Simulation summary

r²SCAN, for the best-conducting or the mean polarisation run on Pd2InTe (palladium indium telluride) in P2_1/c, #14 finished: energy of the lowest plasmon for the best-conducting or the mean polarisation = 14.34 eV
r²SCAN, for the best-conducting or the mean polarisation run on Ca3Pt4Zn7 in C2/m (remark: above a zero of ε1 at 7.03 eV that is too damped to count) finished: energy of the lowest plasmon for the best-conducting or the mean polarisation = 11.95 eV
r²SCAN+rVV10, for the best-conducting or the mean polarisation run on intermetallic ZrSn2 in Fddd, #70 (remark: above a zero of ε1 at 1.07 eV that is too damped to count) finished: energy of the lowest plasmon for the best-conducting or the mean polarisation = 15.50 eV
r²SCAN, for the best-conducting or the mean polarisation run on intermetallic HfZr2 in P6/mmm, #191 (remark: above a zero of ε1 at 1.12 eV that is too damped to count) finished: energy of the lowest plasmon for the best-conducting or the mean polarisation = 8.52 eV
r²SCAN, for the best-conducting or the mean polarisation run on Mo3Sb7 in Im-3m (remark: above a zero of ε1 at 0.78 eV that is too damped to count) finished: energy of the lowest plasmon for the best-conducting or the mean polarisation = 19.82 eV
r²SCAN, for the best-conducting or the mean polarisation run on Mg6Ni16Ge7 (magnesium nickel germanide) in Fm-3m, #225 (remark: above a zero of ε1 at 3.15 eV that is too damped to count) finished: energy of the lowest plasmon for the best-conducting or the mean polarisation = 19.72 eV
r²SCAN+rVV10, for the best-conducting or the mean polarisation run on La5Te5S2 in C2/m, #12 (remark: above a zero of ε1 at 0.74 eV that is too damped to count) finished: energy of the lowest plasmon for the best-conducting or the mean polarisation = 14.02 eV
r²SCAN, for the best-conducting or the mean polarisation run on intermetallic Mn6Fe7 in I4/mmm, #139 (remark: above a zero of ε1 at 0.81 eV that is too damped to count) finished: energy of the lowest plasmon for the best-conducting or the mean polarisation = 15.70 eV
r²SCAN, for the best-conducting or the mean polarisation run on intermetallic SrMn3Al9 in C2/m, #12 (remark: above a zero of ε1 at 0.95 eV that is too damped to count) finished: energy of the lowest plasmon for the best-conducting or the mean polarisation = 15.67 eV
r²SCAN, for the best-conducting or the mean polarisation run on Sc3IrO (scandium iridium oxide) in Cmcm, #63 (remark: above a zero of ε1 at 1.11 eV that is too damped to count) finished: energy of the lowest plasmon for the best-conducting or the mean polarisation = 8.66 eV
PBEsol, for the best-conducting or the mean polarisation run on half-Heusler MgCuSn, wavelength: 633, thickness: 10 finished: energy of the lowest plasmon for the best-conducting or the mean polarisation = 1.83 eV
r²SCAN+rVV10, for the best-conducting or the mean polarisation run on La4Pt2Bi in I-42d (remark: above a zero of ε1 at 0.67 eV that is too damped to count) finished: energy of the lowest plasmon for the best-conducting or the mean polarisation = 11.75 eV
r²SCAN, for the best-conducting or the mean polarisation run on Sc6Ga2N (scandium gallium nitride) in Fm-3m, #225 (remark: above a zero of ε1 at 0.31 eV that is too damped to count) finished: energy of the lowest plasmon for the best-conducting or the mean polarisation = 0.94 eV
r²SCAN, for the best-conducting or the mean polarisation run on Ti3AlO (titanium aluminum oxide) in Cmcm, #63 (remark: above a zero of ε1 at 1.33 eV that is too damped to count) finished: energy of the lowest plasmon for the best-conducting or the mean polarisation = 16.27 eV
r²SCAN, for the best-conducting or the mean polarisation run on intermetallic Y3Cu2Al7 in R-3m, #166 (remark: above a zero of ε1 at 0.89 eV that is too damped to count) finished: energy of the lowest plasmon for the best-conducting or the mean polarisation = 14.76 eV
PBEsol, for the best-conducting or the mean polarisation run on Sc4Zn in C2/m, wavelength: 633, thickness: 10 (remark: above a zero of ε1 at 1.29 eV that is too damped to count) finished: energy of the lowest plasmon for the best-conducting or the mean polarisation = 12.72 eV
r²SCAN, for the best-conducting or the mean polarisation run on Tb10In3Bi3 in P-62m (remark: above a zero of ε1 at 0.13 eV that is too damped to count) finished: energy of the lowest plasmon for the best-conducting or the mean polarisation = 13.24 eV
r²SCAN, for the best-conducting or the mean polarisation run on Heusler Co2TiGe (remark: above a zero of ε1 at 0.59 eV that is too damped to count) finished: energy of the lowest plasmon for the best-conducting or the mean polarisation = 17.87 eV
r²SCAN+rVV10, for the best-conducting or the mean polarisation run on Ti5C4N in R-3m (remark: above a zero of ε1 at 1.15 eV that is too damped to count) finished: energy of the lowest plasmon for the best-conducting or the mean polarisation = 12.21 eV
r²SCAN, for the best-conducting or the mean polarisation run on intermetallic Fe8Al3 in R-3m, #166, wavelength: 633, thickness: 10 (remark: above a zero of ε1 at 5.36 eV that is too damped to count) finished: energy of the lowest plasmon for the best-conducting or the mean polarisation = 17.11 eV
r²SCAN, for the best-conducting or the mean polarisation run on Y6SbP4 in Cmcm, #63 (remark: above a zero of ε1 at 0.99 eV that is too damped to count) finished: energy of the lowest plasmon for the best-conducting or the mean polarisation = 15.93 eV
r²SCAN, for the best-conducting or the mean polarisation run on intermetallic LiErSn in P6_3mc, #186 (remark: above a zero of ε1 at 0.61 eV that is too damped to count) finished: energy of the lowest plasmon for the best-conducting or the mean polarisation = 13.55 eV
PBEsol, for the best-conducting or the mean polarisation run on YAu2Si2 in I4/mmm, wavelength: 633, thickness: 10 (remark: above a zero of ε1 at 1.55 eV that is too damped to count) finished: energy of the lowest plasmon for the best-conducting or the mean polarisation = 14.94 eV
r²SCAN, for the best-conducting or the mean polarisation run on Mg8Pb in I4/mmm finished: energy of the lowest plasmon for the best-conducting or the mean polarisation = 11.27 eV